MACE-MPA-0 (machine-learned potential) run on InAl2GaO6 (space group R3) finished: bulk elastic modulus = 192 GPa